First-principles data

diffusion of the Si self-interstitial along the coincidence interface of C54 TiSi2(001) with Ti-terminated TiN(111), 7:19 surface cell match, 4.2° rotation, TiN strained by -3.1% and -3.6%, a < b < c setting by DFT (r2SCAN) (remark: this method missed its lab check; an idealized interface; the host has moments that may be an artifact; not relaxed in its magnetic state; the interface was relaxed in a higher electronic state) → energy change on moving the defect from bulk TiSi$_2$ to the boundary (negative if energetically favourable) -2.37 eV
migration of O interstitials along the (113) twin boundary in TiSi$_2$ with the C54 structure, lattice parameters labelled so that a < b < c by DFT-PBEsol (remark: not checked against measurements) → energy change on moving the defect from bulk TiSi$_2$ to the boundary (negative if energetically favourable) -2.05 eV